Computed values

With RPBE//rev-vdW-DF2, we obtain for the reaction Ru(C2H5)Cp(CO)2* + O* → Ru(C2H4)Cp(CO)2* + OH* on Ru(0001) precovered with 5.0 O per nm² (surface cell area 1.59 nm²) an activation energy relative to the separately adsorbed reactants of 2.03 eV. Calculations on the surface reaction Mo(OH)* + H* = Mo* + H2O* on the (110) facet of Mo with RPBE//rev-vdW-DF2 (remark: the saddle is only one stage's, and another may be higher; DFT didn't follow the whole path) yield an activation energy relative to the separately adsorbed reactants of 1.40 eV.